First-principles data

compound; case; method; remark; NQCC C_Q for Ga-71 [MHz]; quadrupolar asymmetry parameter η_Q
amorphous InGaZnO4; "Ga atom (bonded to 4 O; 3.73 Å from the defect) at an O vacancy holding one H (charge +1; as H on metal; the missing O was bonded to 3 In and 1 Zn; nearest metals Zn at 1.8 Å, In at 2.2 Å, In at 2.3 Å, In at 2.5 Å and Zn at 3.0 Å)"; DFT (r2SCAN); "such values missed their lab check; a learned potential made the glass"; 11.7; 0.40